r²SCAN+rVV10 predicts that amorphous B54Al46 oxide (remark: a learned potential made the glass) has a density of 2.422 g/cm³, a Young's modulus of 73.3 GPa, a mean coordination of the cations of 3.70, a mean bond length of 1.610 Å and a formation energy of -2.81 eV/atom.
r²SCAN+rVV10 predicts that amorphous Ga$_{0.19}$Ge$_{0.38}$Se$_{0.43}$ (remark: a learned potential made the glass) has a density of 4.910 g/cm³, a Young's modulus of 42.4 GPa, a mean coordination of 3.35, a mean bond length of 2.482 Å and a formation energy of -0.239 eV/atom.
r²SCAN+rVV10 gives amorphous Sb$_{0.49}$Te$_{0.32}$S$_{0.19}$ (remark: a learned potential made the glass) a density of 5.475 g/cm³, a Young's modulus of 22.9 GPa, a mean coordination of 2.67, a mean bond length of 2.784 Å and a formation energy of -0.0419 eV/atom.
r²SCAN+rVV10 gives amorphous Ge10Te90 (remark: a learned potential made the glass) a density of 5.575 g/cm³, a Young's modulus of 18.3 GPa and a formation energy of 0.107 eV/atom.
r²SCAN+rVV10 gives amorphous silicon lanthanum oxynitride (La/(Si+La) = 0.11, N/(N+O) = 0.21) (remark: a learned potential made the glass) a density of 2.981 g/cm³, a Young's modulus of 92.8 GPa, a mean coordination of the cations of 4.21, a mean bond length of 1.789 Å and a formation energy of -2.59 eV/atom.
r²SCAN+rVV10 predicts that amorphous silicon magnesium yttrium aluminum oxynitride (Mg/(Si+Mg+Y+Al) = 0.17, Y/(Si+Mg+Y+Al) = 0.11, Al/(Si+Mg+Y+Al) = 0.1, N/(N+O) = 0.56) (remark: a learned potential made the glass) has a density of 3.208 g/cm³, a Young's modulus of 156 GPa, a mean coordination of the cations of 4.37, a mean bond length of 1.889 Å and a formation energy of -2.02 eV/atom.
r²SCAN+rVV10 gives amorphous In$_{0.7}$Sn$_{0.3}$O$_{1.65}$ (remark: a learned potential made the glass) a density of 6.719 g/cm³, a Young's modulus of 110 GPa, a mean coordination of the cations of 5.69, a mean bond length of 2.130 Å and a formation energy of -1.77 eV/atom.
r2SCAN meta-GGA predicts that amorphous Fe$_{0.56}$Nb$_{0.19}$Zr$_{0.1}$P$_{0.15}$ (remark: a learned potential made the glass) has a density of 7.336 g/cm³, a mean coordination of 12.0, a mean bond length of 2.709 Å and a formation energy of -0.175 eV/atom.